1. amorphous oxide with a metal composition of In:Ga:Zn = 5:1:6, O atom (neighbours In at 2.05 Å (which has 5 O), In at 2.15 Å (5 O), In at 2.31 Å (6 O), In at 2.54 Å (6 O); 2.59 Å from the defect) at an O vacancy (charge +2; the missing O was bonded to 3 In and 1 Zn; nearest metals In at 2.4 Å, In at 2.5 Å, Zn at 2.7 Å, In at 2.9 Å and Zn at 3.1 Å): r²SCAN with half a core hole (remark: such values missed their lab check; a learned potential made the glass) shift in the O K-edge absorption threshold with respect to the same atom without the defect -1.03 eV, E_centroid(with defect) − E_centroid(without defect) for the same atom's O K-edge absorption -0.22 eV
2. InGaZnO₄ (amorphous, low density, 4.75 g/cm³), O atom (neighbours Ga at 1.84 Å (which has 4 O), In at 2.10 Å (4 O), In at 2.15 Å (6 O); 2.65 Å from the defect) at an O vacancy (charge 0; the missing O was bonded to 1 In, 1 Ga and 2 Zn; nearest metals Zn at 2.1 Å, Ga at 2.2 Å, In at 2.3 Å, Zn at 2.4 Å and Zn at 3.0 Å): r²SCAN with a full core hole (remark: such values missed their lab check; a learned potential made the glass) shift in the O K-edge absorption threshold with respect to the same atom without the defect 0.14 eV, E_centroid(with defect) − E_centroid(without defect) for the same atom's O K-edge absorption 0.14 eV
3. amorphous oxide with a metal composition of In:Ga:Zn = 4:1:1, O atom (of a hydroxyl; neighbours In at 2.17 Å (which has 5 O), In at 2.24 Å (6 O), In at 2.33 Å (6 O); H at 0.977 Å; 0.98 Å from the defect) at interstitial H (charge +1; as a hydroxyl; nearest metals In at 2.5 Å, In at 2.6 Å, In at 2.8 Å, Ga at 3.1 Å and In at 3.1 Å): r²SCAN with half a core hole (remark: such values missed their lab check; a learned potential made the glass) shift in the O K-edge absorption threshold with respect to the same atom without the defect 2.37 eV, E_centroid(with defect) − E_centroid(without defect) for the same atom's O K-edge absorption 1.27 eV
4. amorphous oxide with a metal composition of In:Ga:Zn = 1:3:6, O atom (of those within 4 Å) whose 1s level changes most at an O vacancy (charge 0): r²SCAN with half a core hole (remark: such values missed their lab check; a learned potential made the glass; some sites may ionize in a larger cell; some sites include a lasting rearrangement of the glass) O K-edge onset shift relative to the same atom without the defect, averaged over 17 sites -0.43 eV, ΔE_onset (O K-edge XAS, same atom with defect minus without, min over 17 sites) -0.87 eV, shift in the O K-edge onset energy relative to the same atom in the defect-free structure, highest value among 17 sites 0.06 eV, 1σ spread in the O K-edge onset shift across 17 sites 0.27 eV, average defect-induced shift in the oxygen K-edge absorption onset over the 3 sites with 2 Ga and 1 Zn bonded neighbours, each referenced to the same atom without the defect -0.43 eV, average defect-induced shift in the oxygen K-edge absorption onset over the 6 sites with 1 Ga and 3 Zn bonded neighbours, each referenced to the same atom without the defect -0.48 eV
5. amorphous indium-gallium oxide (1:1 In:Ga), O atom (of a hydroxyl; neighbours In at 2.13 Å (which has 6 O), In at 2.16 Å (5 O), Ga at 2.28 Å (6 O); H at 0.985 Å; 0.99 Å from the defect) at interstitial H (charge +1; as a hydroxyl; nearest metals In at 2.6 Å, Ga at 2.8 Å, In at 2.8 Å, Ga at 3.0 Å and Ga at 3.0 Å): LAK with a full core hole on r²SCAN geometries (remark: such values missed their lab check; a learned potential made the glass) shift in the O K-edge absorption threshold with respect to the same atom without the defect 2.05 eV, E_centroid(with defect) − E_centroid(without defect) for the same atom's O K-edge absorption 0.78 eV
6. amorphous indium-zinc oxide (1:3 In:Zn), O atom (neighbours Zn at 1.94 Å (which has 4 O), Zn at 1.96 Å (3 O), Zn at 2.16 Å (5 O), In at 2.27 Å (6 O); 2.52 Å from the defect) at an O vacancy (charge +2; the missing O was bonded to 1 In and 3 Zn; nearest metals Zn at 2.1 Å, In at 2.2 Å, Zn at 2.3 Å, Zn at 2.4 Å and In at 3.4 Å): r²SCAN with a full core hole (remark: such values missed their lab check; a learned potential made the glass; includes a lasting rearrangement of the glass) shift in the O K-edge absorption threshold with respect to the same atom without the defect -0.01 eV, E_centroid(with defect) − E_centroid(without defect) for the same atom's O K-edge absorption -0.20 eV
7. amorphous oxide with a metal composition of In:Ga:Zn = 10:1:1, O atom (neighbours Ga at 1.88 Å (which has 4 O), In at 2.09 Å (5 O), In at 2.18 Å (5 O), In at 2.58 Å (6 O); 2.48 Å from the defect) at an O vacancy (charge +2; the missing O was bonded to 3 In; nearest metals In at 2.3 Å, In at 2.3 Å, In at 2.5 Å, In at 3.1 Å and In at 3.2 Å): r²SCAN with a full core hole (remark: such values missed their lab check; a learned potential made the glass) shift in the O K-edge absorption threshold with respect to the same atom without the defect -0.18 eV, E_centroid(with defect) − E_centroid(without defect) for the same atom's O K-edge absorption 0.02 eV
8. amorphous In-Ga-Zn oxide (In:Ga:Zn = 1:1:2), O atom (neighbours Zn at 1.94 Å (which has 3 O), Zn at 1.96 Å (4 O), Zn at 2.11 Å (4 O), Zn at 2.26 Å (4 O); 2.72 Å from the defect) at an O vacancy (charge 0; the missing O was bonded to 1 In, 1 Ga and 2 Zn; nearest metals Ga at 1.7 Å, Zn at 1.7 Å, In at 1.8 Å, Zn at 2.3 Å and In at 3.4 Å): r²SCAN with half a core hole (remark: such values missed their lab check; a learned potential made the glass) shift in the O K-edge absorption threshold with respect to the same atom without the defect -0.18 eV, E_centroid(with defect) − E_centroid(without defect) for the same atom's O K-edge absorption -0.34 eV
9. amorphous oxide with a metal composition of In:Ga:Zn = 1:2:1, O atom (neighbours Ga at 1.86 Å (which has 5 O), Zn at 1.91 Å (4 O), In at 2.06 Å (5 O); 2.53 Å from the defect) at an O vacancy (charge +2; the missing O was bonded to 1 In and 2 Ga; nearest metals In at 1.8 Å, Ga at 1.9 Å, Ga at 2.2 Å, Ga at 3.5 Å and Zn at 3.7 Å): r²SCAN with half a core hole (remark: such values missed their lab check; a learned potential made the glass; includes a lasting rearrangement of the glass) shift in the O K-edge absorption threshold with respect to the same atom without the defect -0.87 eV, E_centroid(with defect) − E_centroid(without defect) for the same atom's O K-edge absorption 0.84 eV
10. amorphous In-Ga oxide (In:Ga = 3:1), O atom (neighbours In at 2.08 Å (which has 4 O), In at 2.09 Å (5 O), In at 2.63 Å (6 O); 3.28 Å from the defect) at an O vacancy (charge 0; the missing O was bonded to 3 In and 1 Ga; nearest metals In at 1.9 Å, In at 2.2 Å, In at 2.5 Å, Ga at 3.1 Å and Ga at 3.5 Å): r²SCAN with a full core hole (remark: such values missed their lab check; a learned potential made the glass; it may ionize in a larger cell; includes a lasting rearrangement of the glass) shift in the O K-edge absorption threshold with respect to the same atom without the defect -0.88 eV, E_centroid(with defect) − E_centroid(without defect) for the same atom's O K-edge absorption 0.15 eV
11. Ga₂O₃ (amorphous), O atom (of a hydroxyl; neighbours Ga at 1.88 Å (which has 4 O), Ga at 1.99 Å (5 O); H at 0.983 Å; 0.98 Å from the defect) at interstitial H (charge +1; as a hydroxyl; nearest metals Ga at 2.4 Å, Ga at 2.5 Å, Ga at 2.7 Å, Ga at 3.1 Å and Ga at 3.3 Å): r²SCAN with half a core hole (remark: such values missed their lab check; a learned potential made the glass; includes a lasting rearrangement of the glass) shift in the O K-edge absorption threshold with respect to the same atom without the defect 1.61 eV, E_centroid(with defect) − E_centroid(without defect) for the same atom's O K-edge absorption 1.14 eV
12. amorphous In-Ga-Zn oxide (In:Ga:Zn = 2:1:1), O atom (of a hydroxyl; neighbours Zn at 2.01 Å (which has 4 O), In at 2.29 Å (6 O), In at 2.40 Å (5 O); H at 0.993 Å; 0.99 Å from the defect) at interstitial H (charge +1; as a hydroxyl; nearest metals Zn at 2.3 Å, Zn at 2.3 Å, In at 2.6 Å, Ga at 2.8 Å and In at 3.0 Å): r²SCAN with a full core hole (remark: such values missed their lab check; a learned potential made the glass) shift in the O K-edge absorption threshold with respect to the same atom without the defect 1.69 eV, E_centroid(with defect) − E_centroid(without defect) for the same atom's O K-edge absorption 1.25 eV